rhombohedral RbIrS2 (R-3m, no. 166), (10-17) surface; r2SCAN+rVV10; surface energy: 0.8 J/m2
HgIn2Te2 (R-3m), (0001) surface; r2SCAN+rVV10; surface energy: 0.1 J/m2
orthorhombic YAlGe (Cmcm, no. 63), (110) surface; r²SCAN; surface energy: 1.2 J/m2
rhombohedral Cu5Ge (R32, no. 155), (0001) surface; GGA-PBEsol; surface energy: 1.4 J/m2
orthorhombic RaVSe3 (Cmc21, no. 36), (221) surface; r²SCAN (remark: may be polar); surface energy: 0.4 J/m2
orthorhombic WReCoB2 (Imm2, no. 44), (013) surface, spin polarization neglected; r²SCAN; surface energy: 3.4 J/m2
tetragonal dichromium boride, (111) surface, spin polarization neglected; r²SCAN; surface energy: 3.9 J/m2
Pt3AuB (P-62m), (11-20) surface; r²SCAN; surface energy: 1.4 J/m2
defect chalcopyrite ZnGa2S4 (I-4), (100) surface; r2SCAN+rVV10; surface energy: 0.8 J/m2
tetragonal Li2Cu3 (I4/mmm, no. 139), (001) surface; r²SCAN; surface energy: 0.8 J/m2
hcp Pd (P63/mmc), (0001) surface; r²SCAN; surface energy: 1.5 J/m2; vs expt.: Pd (fcc, Fm-3m): mean surface energy 2.1 J/m²
trigonal TlMn3S6 (P-3m1, no. 164), (0001) surface; r²SCAN; surface energy: 0.0 J/m2
orthorhombic Ba2PdSn6 (Amm2, no. 38), (113) surface; r²SCAN; surface energy: 0.5 J/m2
monoclinic Lu2O3 (C2/m), (401) surface; r²SCAN; surface energy: 1.2 J/m2
edgarbaileyite (Hg6Si2O7), (010) surface; r²SCAN; surface energy: 0.4 J/m2
cubic strontium titanium trioxide (Pm-3m, no. 221), (110) surface; r2SCAN+rVV10; surface energy: 1.5 J/m2
orthorhombic AsClF2 (Ama2, no. 40), (100) surface; r²SCAN; surface energy: 0.1 J/m2
orthorhombic ordered Cd0.2Zn0.8O (Cmc21, no. 36), (310) surface; r²SCAN; surface energy: 1.1 J/m2
hexagonal NbCrGe (P-62m, no. 189), (10-10) surface, spin polarization neglected; GGA-PBEsol; surface energy: 2.6 J/m2
trigonal SnV2O6 (P-31m, no. 162), (10-11) surface; r²SCAN; surface energy: 0.9 J/m2
monoclinic Zn2SnGeN4 (Pc, no. 7), (230) surface; r²SCAN (remark: may be polar); surface energy: 1.8 J/m2
monoclinic SnNb2O6 (tin niobate) (C2/c, no. 15), (100) surface; r²SCAN; surface energy: 0.4 J/m2
Fe5SiB2 (I4/mcm), (211) surface; r²SCAN; surface energy: 2.5 J/m2
tetragonal ThTiO4 (I41/a, no. 88), (103) surface; r²SCAN; surface energy: 1.2 J/m2